First-principles data

PbHg₂MgTe₃S (No. 1) by PET-MAD-S 1.6 (machine-learned potential) (remark: doubtful: the cell and its end members may not have kept one structure) → E_mix (ref. PbHg₂MgTe₄ and PbHg₂MgS₄, both I-4) -3.801 meV atom⁻¹